DFT results

compound  system  functional  remark  result
bare Cu(111)  tetrakis(tert-butoxo)hafnium adsorbed on a full inhibitor layer of aniline (bound by aniline → C6H6N* + ½ H2; 5.4 per nm²), less one molecule per cell,, 1.48 nm² cell, gas at 10 Pa  transition-state theory on optB88-vdW//r2SCAN+rVV10  not checked against measurements; with estimated vibrations  log10 of the equilibrium site occupancy (fraction of sites) by the intact molecule at 250 °C, neglecting reactions -6.6
Lu-doped m-Hf0.5Zr0.5O2 (P21/c), 6.25 cat% Lu, with 1.56% compensating O vacancies  clamped to the polar phase's (111) plane at +2% biaxial strain, in its own lowest orientation, one quasi-random Hf15Zr15Lu2O63 cell  r²SCAN  not checked against measurements  shortest edge length of the pseudo-cubic unit cell 4.990 Å; bpc (apc ≤ bpc ≤ cpc) 5.151 Å; maximum pseudocubic lattice parameter 5.330 Å
sublimation 1/3 Cu3(C5H4F3N2)3(s) → CuC5F3H4N2(g) (C5H4F3N2 has SMILES Cc1cc(C(F)(F)F)n[n-]1)  molecular crystal, space group Cc, 2 formula units per primitive cell  r2SCAN-D4//rev-vdW-DF2  the same calculation in rev-vdW-DF2 missed its lab check on differences between like compounds  electronic sublimation energy (no vibrational corrections) 346.9 kJ mol⁻¹; heat of sublimation at 298 K (approximated as static energy − 2RT) 342.0 kJ mol⁻¹
isolated neutral N–Se atom pair  lowest electronic state found, relative to the separate atoms  scalar-relativistic Hartree-Fock  not checked against measurements  E_int at R = 0.4 Å 959.2 eV; E_int at R = 0.45 Å 686.8 eV; E_int at R = 0.5 Å 504.1 eV; E_int at R = 0.6 Å 290.3 eV; E_int at R = 0.7 Å 177.8 eV; E_int at R = 0.8 Å 110.8 eV